DFT results

B3-type GaN with cation-site occupancies of 25% Be and 25% Hf, fully relaxed, single Ga24Be12Hf12N48 SQS
functional: r²SCAN+rVV10
mean qB(Ga): 1.60 e
mean qB(Hf): 2.30 e
mean qB(Be): 1.73 e
mean qB(N): -1.81 e